Simulation summary

crystal; symmetry; system; functional; result
cubic LiWF₆; No. 225; substitutional O on the F site (O(F)), 1-in-24 replacement; SOGGA; D(E) averaged from about 0.4 eV below to about 0.4 eV above E_F 0.824 states/eV per atom
FeCoNi3; Cmcm; (001) surface, 3.5 Å film; DFT-r2SCAN; net magnetic moment μ 1.51 μ_B/atom
orthorhombic Ir₂AuZn₄; No. 65; substitutional Ga on the Zn site (Ga(Zn)) (11-fold site), 1-in-16 replacement; DFT-HSE06; substitution energy -0.59 eV
tetragonal ordered Mg₀.₅Zn₀.₅O; No. 113; neutral O vacancy (V(O)) (next to 3 Mg and 1 Zn), 32-atom host supercell, chemical potentials taken from the elemental phases; MACE-MPA-0 (machine-learned potential); formation energy 5.96 eV